DFT results

Within harmonic transition-state theory on RPBE//rev-vdW-DF2, the reaction Ru(C6H6)(chd)* → Ru(cyclo[CH2CHCHCHCHCH])(C6H6)* + H* on Ru(0001) precovered with 7.5 O per nm² (1.59 nm² cell, chd: 1,3-cyclohexadiene) (remark: may be too fast, as any rise to the separated fragments isn't counted; the reactant is unbound in this method, so this means little) is found to have a log10 of the forward rate constant in s⁻¹ at 200 °C of 3.7, a log10 of the forward rate constant in s⁻¹ at 300 °C of 5.3 and a log10 of the forward rate constant in s⁻¹ at 400 °C of 6.5.
Within harmonic transition-state theory on r2SCAN+rVV10//rev-vdW-DF2, the dissociation of adsorbed MoO2(NH2)Br into adsorbed MoO2(NH2) and Br on Mo/N-terminated β-Mo2N(001) (remark: the same calculation in rev-vdW-DF2 missed its lab check on barriers) is found to have a log10 of the forward rate constant in s⁻¹ at 200 °C of 10.0, a log10 of the forward rate constant in s⁻¹ at 300 °C of 10.5, a log10 of the forward rate constant in s⁻¹ at 400 °C of 10.9 and a log10 kb (s⁻¹ per site, unit coverages) at 300 °C of 12.4.
dissociation of adsorbed cyclo[C(CH)CHCHCHCH] into cyclo[C(C)CHCHCHCH]* and H* on Rh(111) was studied in harmonic transition-state theory on r2SCAN+rVV10//rev-vdW-DF2 (remark: the same calculation in rev-vdW-DF2 missed its lab check on barriers; the slab's lower magnetic state isn't used), where its log10 of the forward rate constant in s⁻¹ at 200 °C equals 8.8, its log10 of the forward rate constant in s⁻¹ at 300 °C equals 9.6, its log10 of the forward rate constant in s⁻¹ at 400 °C equals 10.1 and its log10 kb (s⁻¹ per site, unit coverages) at 300 °C equals 7.6.
the reaction Mo((CH3)3CN)2(C2H4)Cl* → Mo((CH3)3CN)2Cl* + C2H4* on Mo(110) was studied in harmonic transition-state theory on optB88-vdW//rev-vdW-DF2 (remark: the same calculation in rev-vdW-DF2 missed its lab check on barriers), where its log10 of the forward rate constant in s⁻¹ at 200 °C equals 11.4, its log10 of the forward rate constant in s⁻¹ at 300 °C equals 11.8, its log10 of the forward rate constant in s⁻¹ at 400 °C equals 12.0 and its log10 kb (s⁻¹ per site, unit coverages) at 300 °C equals 8.9.
Within harmonic transition-state theory on rev-vdW-DF2, the surface reaction H2* + F* → HF* + H* on the W(110) surface (remark: this method missed its lab check on barriers) is found to have a log10 of the forward rate constant in s⁻¹ at 200 °C, per site at unit coverages of 3.8, a log10 of the forward rate constant in s⁻¹ at 300 °C, per site at unit coverages of 5.3, a log10 of the forward rate constant in s⁻¹ at 400 °C, per site at unit coverages of 6.3 and a log10 kb (s⁻¹ per site, unit coverages) at 300 °C of 10.1.
Within harmonic transition-state theory on RPBE//rev-vdW-DF2, SiHN(C(CH3)(NCH3))(CH3)* → Me-amd* + SiH* on the Ni(111) surface (Me-amd: N,N'-dimethylacetamidinate) is found to have a log10 of the forward rate constant in s⁻¹ at 200 °C of 11.0, a log10 of the forward rate constant in s⁻¹ at 300 °C of 11.3, a log10 of the forward rate constant in s⁻¹ at 400 °C of 11.6 and a log10 kb (s⁻¹ per site, unit coverages) at 300 °C of 10.5.
Within harmonic transition-state theory on RPBE//rev-vdW-DF2, the reaction Al(CH3)3* → Al(CH3)2* + CH3* on Al/Rh-terminated RhAl(110) is found to have a log10 of the forward rate constant in s⁻¹ at 200 °C of 12.9, a log10 of the forward rate constant in s⁻¹ at 300 °C of 12.9, a log10 of the forward rate constant in s⁻¹ at 400 °C of 12.9, a log10 kb (s⁻¹ per site, unit coverages) at 300 °C of 12.5 and a log10 of the reaction probability per gas-surface collision at 300 °C of -1.8.
the reaction Ta(CH3)I4* → TaI4* + CH3* on Al-terminated Al3Ta(110) was studied in harmonic transition-state theory on optB88-vdW//rev-vdW-DF2 (remark: the same calculation in rev-vdW-DF2 missed its lab check on barriers), where its log10 of the forward rate constant in s⁻¹ at 200 °C equals 9.7, its log10 of the forward rate constant in s⁻¹ at 300 °C equals 10.2, its log10 of the forward rate constant in s⁻¹ at 400 °C equals 10.5 and its log10 kb (s⁻¹ per site, unit coverages) at 300 °C equals -0.1.
Within harmonic transition-state theory on r2SCAN+rVV10//rev-vdW-DF2, SiClCH3(a) → SiCH3(a) + Cl(a) on the (110) face of CsCl-prototype RuSi terminated by both Ru and Si (remark: the same calculation in rev-vdW-DF2 missed its lab check on barriers) is found to have a log10 of the forward rate constant in s⁻¹ at 200 °C of 7.6, a log10 of the forward rate constant in s⁻¹ at 300 °C of 8.4, a log10 of the forward rate constant in s⁻¹ at 400 °C of 9.1 and a log10 kb (s⁻¹ per site, unit coverages) at 300 °C of 11.3.
Within harmonic transition-state theory on optB88-vdW//rev-vdW-DF2, the reaction cyclo[CH2CH2CHCHCH]* → CpH* + H* on Sc/Si-terminated ScSi(010) (axes c < a < b) (remark: the same calculation in rev-vdW-DF2 missed its lab check on barriers; the barrier may be too low, as DFT didn't follow the whole path) is found to have a log10 of the forward rate constant in s⁻¹ at 200 °C of 5.1, a log10 of the forward rate constant in s⁻¹ at 300 °C of 6.4, a log10 of the forward rate constant in s⁻¹ at 400 °C of 7.3 and a log10 kb (s⁻¹ per site, unit coverages) at 300 °C of 6.0.
CuCl* → Cu* + Cl* on Cu(111) was studied in harmonic transition-state theory on RPBE//rev-vdW-DF2 (remark: it probably has a faster way to split), where its log10 of the forward rate constant in s⁻¹ at 200 °C equals 9.8, its log10 of the forward rate constant in s⁻¹ at 300 °C equals 10.3, its log10 of the forward rate constant in s⁻¹ at 400 °C equals 10.6, its log10 kb (s⁻¹ per site, unit coverages) at 300 °C equals 11.5 and its log10 of the reaction probability per gas-surface collision at 300 °C equals 0.0.
MoO2Cl2(a) → MoOCl2(a) + O(a) on the Si-terminated (110) face of Mo3Si was studied in harmonic transition-state theory on r2SCAN+rVV10//rev-vdW-DF2 (remark: the same calculation in rev-vdW-DF2 missed its lab check on barriers; it probably has a faster way to split), where its log10 of the forward rate constant in s⁻¹ at 200 °C equals 5.9, its log10 of the forward rate constant in s⁻¹ at 300 °C equals 7.3, its log10 of the forward rate constant in s⁻¹ at 400 °C equals 8.2, its log10 kb (s⁻¹ per site, unit coverages) at 300 °C equals 7.6 and its log10 of the reaction probability per gas-surface collision at 300 °C equals 0.0.
the reaction Ni(acac)2* → Ni(CH3C(O)CHC(CH2)O)(acac)* + H* on Ni/Si-terminated NiSi(111) precovered with 2.6 Si per nm² (1.54 nm² cell, acac: acetylacetonate) was studied in harmonic transition-state theory on rev-vdW-DF2 (remark: this method missed its lab check on clean surfaces' barriers; may be too fast, as any rise to the separated fragments isn't counted), where its log10 of the forward rate constant in s⁻¹ at 200 °C equals 0.9, its log10 of the forward rate constant in s⁻¹ at 300 °C equals 2.9, its log10 of the forward rate constant in s⁻¹ at 400 °C equals 4.3 and its log10 of the reaction probability per gas-surface collision at 300 °C equals -2.0.
Within harmonic transition-state theory on rev-vdW-DF2, the reaction Ni(CH3NC(CH2)NCH3)* → Ni* + CH3NC(CH2)NCH3* on Si-terminated NiSi2(111) (remark: this method missed its lab check on barriers) is found to have a log10 of the forward rate constant in s⁻¹ at 200 °C of 3.5, a log10 of the forward rate constant in s⁻¹ at 300 °C of 5.1, a log10 of the forward rate constant in s⁻¹ at 400 °C of 6.2 and a log10 kb (s⁻¹ per site, unit coverages) at 300 °C of 2.4.
Within harmonic transition-state theory on optB88-vdW//rev-vdW-DF2, the reaction Al(CH3CH(CH2)CH3)3* + Ti(N(CH3)2)2Cl2* → Al(CH3CH(CH2)CH3)3Cl* + Ti(N(CH3)2)2Cl* on Al-terminated γ-TiAl(110) (remark: the same calculation in rev-vdW-DF2 missed its lab check on barriers) is found to have a log10 of the forward rate constant in s⁻¹ at 200 °C, per site at unit coverages of 11.1, a log10 of the forward rate constant in s⁻¹ at 300 °C, per site at unit coverages of 11.7, a log10 of the forward rate constant in s⁻¹ at 400 °C, per site at unit coverages of 12.1 and a log10 kb (s⁻¹ per site, unit coverages) at 300 °C of 8.1.
Within harmonic transition-state theory on RPBE//rev-vdW-DF2, the step in which adsorbed H2O and adsorbed Cl react to give adsorbed HCl and adsorbed OH on Ir(111) is found to have a log10 of the forward rate constant in s⁻¹ at 200 °C, per site at unit coverages of -0.3, a log10 of the forward rate constant in s⁻¹ at 300 °C, per site at unit coverages of 2.0, a log10 of the forward rate constant in s⁻¹ at 400 °C, per site at unit coverages of 3.7 and a log10 kb (s⁻¹ per site, unit coverages) at 300 °C of 12.4.